Calculated properties

Within r2SCAN+rVV10, the reaction O-H* + InCp → O-In* + CpH (InCp = (cyclopentadienyl)indium) on amorphous SiO2 with 4.1 OH per nm² (1.45 nm² cell) (remark: one patch of a glass that a learned potential made; the slab has a lower form) is found to have a zero-point correction to the transition-state energy (relative to the separated reactants) of -0.13 eV.